| compound | space group | functional | result |
|---|---|---|---|
| AsHgS3Tl | Cmce | r2SCAN + spin-orbit coupling | spin splitting of the valence band 0.00 meV; linear-in-k valence-band spin-splitting parameter 0.00 eV Å; conduction-band spin splitting 0.00 meV; conduction-band spin-splitting coefficient α 0.00 eV Å |
| calcium protactinium tantalum sulfide (CaPaTaS6) | P-31c | r2SCAN + spin-orbit coupling | spin splitting of the valence band 0.00 meV; linear-in-k valence-band spin-splitting parameter 0.00 eV Å; conduction-band spin splitting 0.00 meV; conduction-band spin-splitting coefficient α 0.00 eV Å |
| CsCdAsO4 | R-3 | r2SCAN + spin-orbit coupling | spin splitting of the valence band 0.00 meV; linear-in-k valence-band spin-splitting parameter 0.00 eV Å; conduction-band spin splitting 0.00 meV; conduction-band spin-splitting coefficient α 0.00 eV Å |
| Cd4Te3Se | R3m | r2SCAN + spin-orbit coupling | spin splitting of the valence band 0.00 meV; conduction-band spin splitting 0.00 meV; conduction-band spin-splitting coefficient α 0.29 eV Å |